Calculated properties

According to r2SCAN+rVV10, ZnMo2Re2S8 (Imm2) has a compression modulus of 115 GPa.
According to r2SCAN+rVV10, AgGaSeS (Cc) has a compression modulus of 60 GPa.
According to r2SCAN+rVV10, scheelite-type AgTcO4 (I41/a) has a compression modulus of 59 GPa.
According to DFT (r2SCAN), Sc4AsTe3 (Cmmm) has a compression modulus of 71 GPa.
According to r2SCAN+U, Li4Ni2Si3O10 (C2/c) has a compression modulus of 93 GPa.
At the DFT (r2SCAN) level, Ta2Ir (P42/mnm) shows a compression modulus of 274 GPa.
At the r2SCAN+rVV10 level, NdFe4P12 (Im-3) shows a compression modulus of 169 GPa.
At the DFT (r2SCAN) level, MgTi3O (Cmcm) shows a compression modulus of 112 GPa.